Simulation summary

Task: estimate the r²SCAN result for Yb$_2$Au (Pnma, orthorhombic).
Answer: electrons per atom (filled shells, Yb 5d) 1.7, band centre from the Fermi level (filled shells, Yb 5d) -2.43 eV, electrons per atom (filled shells, Yb 4f) 13.8, band centre from the Fermi level (filled shells, Yb 4f) -0.38 eV, electrons per atom (filled shells, Au 5d) 9.5 and band centre from the Fermi level (filled shells, Au 5d) -5.13 eV

Task: estimate the r²SCAN result for Ba$_2$Pt$_3$RuO$_{12}$ (R$\bar{3}$m, rhombohedral).
Answer: resistivity times mean free path along worst axis 45.2 ×10⁻¹⁶ Ω m² and spin polarisation of current 52 %

Task: estimate the r²SCAN result for Zr$_2$Cu$_2$P$_3$ (C2/m, monoclinic).
Answer: mean Bader charge (Zr) 1.72 e, mean Bader charge (Cu) 0.18 e and mean Bader charge (P) -1.26 e

Q: What does r²SCAN give for Ti$_2$CoNi (P4/mmm, tetragonal)?
A: The colour CIELAB (L*) is 71, the colour CIELAB (a*) is 3, the colour CIELAB (b*) is -8 and the colour CIELAB (C*) is 9.